Calculations on gaseous SnMe3(SMe) (name: (methanethiolato)trimethyltin) with binary-encounter-Bethe (BEB) theory on Hartree-Fock orbitals with an ωB97M-V threshold (remark: not checked against measurements) yield a total ionisation cross section σ_ion for 70 eV electrons of 19.6 Å², a total ionisation cross section σ_ion for 100 eV electrons of 18.6 Å², a total ionisation cross section σ_ion for 200 eV electrons of 14.2 Å², a total ionisation cross section σ_ion for 500 eV electrons of 8.08 Å² and a total ionisation cross section σ_ion for 1000 eV electrons of 4.83 Å².